tetragonal Ba2 Na1 Te4 Tl1 (I-42m)
functional: hybrid DFT (HSE06)
calculated band-gap energy: 1.43 eV

cubic Ca2 Cu1 H6 Rh1 (Fm-3m)
functional: DFT (r2SCAN)
calculated density: 4.40 g/cm3
E<sub>coh</sub>: 3.28 eV atom⁻¹
electronic DOS g(E<sub>F</sub>): 0.194 per eV per atom